{"compound": "Ba3Zn2NiO6", "space_group": "No. 5", "method": "OFR2", "remark": "doubtful: it includes the strain energy of another functional's geometry", "energy of mixing from BaZnO2 and BaNiO2 in the P3121 structure [meV/atom]": 13.41}